crystal	symmetry	theory	minimum coincidence cell area A<sub>min</sub> on Si(001) (misfit ≤ 2%) [Å²]	strain ε at the optimal simple lattice match with Si(001) [%]
Os1 Si2	Cmce	DFT (r2SCAN)	133	6.4